a free-standing (110) film of 5 cation layers cut from polar orthorhombic (Pmn21) HfO2, indexed on a 3.4 × 5.1 × 3.8 Å cell, at +3% biaxial strain, bare | r²SCAN+rVV10 (remark: not checked against measurements) | mean bond length of O bound to 2 cations (at the surface): 2.01 Å | mean Bader charge of O bound to 2 cations (at the surface): -1.27 e | mean bond length of O bound to 3 cations (at the surface): 2.16 Å | mean Bader charge of O bound to 3 cations (at the surface): -1.34 e | mean bond length of O bound to 4 cations (at the surface): 2.21 Å | mean Bader charge of O bound to 4 cations (at the surface): -1.33 e
a free-standing (100) film of 7 cation layers cut from antipolar orthorhombic (Pbca) ZrO2, indexed on a 10.1 × 5.3 × 5.1 Å cell, bare | r²SCAN+rVV10 (remark: not checked against measurements) | mean bond length of O bound to 2 cations (at the face with the lower vacuum level): 1.99 Å | mean Bader charge of O bound to 2 cations (at the face with the lower vacuum level): -1.23 e | mean bond length of O bound to 4 cations (at the face with the lower vacuum level): 2.23 Å | mean Bader charge of O bound to 4 cations (at the face with the lower vacuum level): -1.37 e
a free-standing (100) film of 5 cation layers cut from antipolar orthorhombic (Pbca) Hf0.5Zr0.5O2, indexed on a 10.0 × 5.2 × 5.1 Å cell, Hf and Zr in alternate planes, bare | r²SCAN+rVV10 (remark: not checked against measurements) | mean bond length of O bound to 2 cations (at the face with the higher vacuum level): 2.03 Å | mean Bader charge of O bound to 2 cations (at the face with the higher vacuum level): -1.26 e | mean bond length of O bound to 3 cations (at the face with the higher vacuum level): 2.08 Å | mean Bader charge of O bound to 3 cations (at the face with the higher vacuum level): -1.31 e